[r²SCAN+rVV10] CaSnS2F (space group P4/nmm), at 300 K: median v_g of heat-carrying phonons along the κ_max direction = 2.3 km s⁻¹, median relaxation time of heat-carrying phonons along the highest-κ direction = 3.5 ps
[r²SCAN] AlMnCa2Se5 (space group Cmc21), calculated at 300 K: median v_g of heat-carrying phonons along the κ_max direction = 1.3 km s⁻¹, median relaxation time of heat-carrying phonons along the highest-κ direction = 2.6 ps